Computed values

Calculations on the Te-C pair (Te_Si–C_i) in silicon (Si) (charge +2) with r2SCAN meta-GGA (remark: such values missed their lab check; one k-point can split like atoms by about 0.3 eV; the frozen core may make Si's shifts 10 to 20% too large) yield a defect-induced change in the 2p binding energy of one silicon atom 1.1 Å from the center of the defect (initial-state model, relative to the perfect crystal) of 0.78 eV, a defect-induced change in the 2p binding energy of one silicon atom 1.8 Å from the center of the defect (initial-state model, relative to the perfect crystal) of 0.93 eV, a defect-induced change in the 2p binding energy of one silicon atom 2.7 Å from the center of the defect (initial-state model, relative to the perfect crystal) of 0.41 eV, a defect-induced change in the 2p binding energy of one silicon atom 3.3 Å from the center of the defect (initial-state model, relative to the perfect crystal) of 0.42 eV, a defect-induced change in the 2p binding energy of one silicon atom 3.5 Å from the center of the defect (initial-state model, relative to the perfect crystal) of 0.75 eV and an initial-state Si 2p ΔBE referenced to the defect-free host (1 atom, distance to defect center 3.8 Å, algebraic minimum over 2 nonequivalent sites at that distance) of 1.11 eV.